- Ru7Ge2Si5 in P4/mmm: HSE06 energy of formation -0.71 eV per atom
- LaRh2PtB in #123, neutral nitrogen at an interstitial site, 30-site supercell: r2SCAN largest shift of a host atom 0.488 Å
- MnB (manganese monoboride) in #141, nickel at the manganese position, substituted fraction x = 1/16: PBEsol substitution energy 0.66 eV
- KRb3Te2Br8I4 in #6: PBEsol volume 37.1 Å³ per atom
- (10-10)-oriented HfNi3Ge2 surface in #194, film thickness 7.0 Å: r2SCAN mean distance to the nearest neighbour 2.423 Å, distance between the film's outermost nuclei 5.728 Å, shortest distance between two atoms 2.313 Å
- AlB2 (aluminum diboride) in #191, oxygen at the boron position, with 2.08% oxygen: r2SCAN density of states within about 0.4 eV of the Fermi level 0.117 states/eV per atom
- ScGe3 in #63, neutral germanium vacancy (site 2 of 3), Ge-rich environment, 32 atoms per supercell: PET-OMat-S (machine-learned potential) defect formation energy 0.94 eV
- Ga2S3 (gallium sesquisulfide) in #36, 2D sheet, 1-layer slab: rVV10 cleavage energy 0.36 J/m²